{"formula": "wurtzite AlN", "sg": "P63mc", "case": "P_N, net spin 1 μB at charge +1 and 0 μB at charge 0", "xc": "HSE06", "ΔQ (+1/0) [amu^½ Å]": 1.46, "maximum atomic displacement between charge states +1 and 0 [angstrom]": 0.21}
{"formula": "interstitial H near the interface of orthorhombic HfO2(100) on amorphous SiO2", "case": "6.4 Å into the amorphous SiO2 from interface 1, bonded to 1 O at charge +1, bonded to 1 Si at charge -1", "xc": "HSE06", "remark": "one site in one model; its depth differs with its charge; this method missed its lab check; includes rebonding", "ΔQ (+1/-1) [amu^½ Å]": 9.5}
{"formula": "wurtzite GaN", "sg": "P63mc", "case": "Mg_Ga-Be_Ga complex, net spin 1 μB at charge +1 and 0 μB at charge 0", "xc": "DD-r2SCAN", "remark": "one charge is never the lowest (negative U); the spin is unsure", "ΔQ (+1/0) [amu^½ Å]": 2.04, "maximum atomic displacement between charge states +1 and 0 [angstrom]": 0.19}
{"formula": "rutile SnO2", "sg": "P42/mnm", "case": "Si on Sn's site, net spin 1 μB at charge +1 and 0 μB at charge 0", "xc": "DD-r2SCAN", "ΔQ (+1/0) [amu^½ Å]": 3.63, "maximum atomic displacement between charge states +1 and 0 [angstrom]": 0.28}
{"formula": "MgO", "sg": "Fm-3m", "case": "Ni_Mg, net spin 0 μB at charge +2 and 1 μB at charge +1", "xc": "r²SCAN", "ΔQ (+2/+1) [amu^½ Å]": 1.41, "maximum atomic displacement between charge states +2 and +1 [angstrom]": 0.20}
{"formula": "α-quartz SiO2", "sg": "P3221", "case": "vacancy of O next to a vacancy of O, net spin 1 μB at charge +3 and 0 μB at charge +2, in a metastable form at charge +2", "xc": "DD-r2SCAN", "remark": "one charge is never the lowest (negative U); an unsure charge correction", "ΔQ (+3/+2) [amu^½ Å]": 10.43, "maximum atomic displacement between charge states +3 and +2 [angstrom]": 1.60}
{"formula": "m-ZrO2", "case": "Mn_Zr, net spin 1 μB at charge +2 and 2 μB at charge +1", "xc": "HISS", "remark": "the spin is unsure; may be a broken-symmetry spin state", "ΔQ (+2/+1) [amu^½ Å]": 2.57, "maximum atomic displacement between charge states +2 and +1 [angstrom]": 0.14}
{"formula": "sinoite (Si2N2O)", "case": "O_N, net spin 0 μB at charge -1 and 1 μB at charge -2, in a metastable form at charge -1", "xc": "HISS", "remark": "one charge is never the lowest (negative U)", "ΔQ (-1/-2) [amu^½ Å]": 4.87, "maximum atomic displacement between charge states -1 and -2 [angstrom]": 0.47}
{"formula": "diamond (C)", "case": "Zr_C, net spin 1 μB at charge +1 and 0 μB at charge 0", "xc": "HSE06", "ΔQ (+1/0) [amu^½ Å]": 1.32, "maximum atomic displacement between charge states +1 and 0 [angstrom]": 0.12}
{"formula": "rutile TiO2", "case": "Ru_Ti, net spin 1 μB at charge -1 and 0 μB at charge -2", "xc": "r²SCAN", "remark": "depends on the cell's size", "ΔQ (-1/-2) [amu^½ Å]": 1.54, "maximum atomic displacement between charge states -1 and -2 [angstrom]": 0.07}
{"formula": "c-Si", "case": "Te_Si-Se_Si complex, net spin 0 μB at charge +2 and 1 μB at charge +1", "xc": "DD-r2SCAN", "ΔQ (+2/+1) [amu^½ Å]": 0.94, "maximum atomic displacement between charge states +2 and +1 [angstrom]": 0.09}
{"formula": "an O vacancy near the interface of monoclinic ZrO2(001) on amorphous SiO2", "case": "3.5 Å into the amorphous SiO2 from interface 2, at a site bonded to 2 Si", "xc": "HSE06", "remark": "one site in one model; a metastable level; a nearby site is lower; a lower state of another sort isn't counted; includes a wider rearrangement of the stack; this method missed its lab check; includes rebonding", "ΔQ (+2/+1) [amu^½ Å]": 18.1}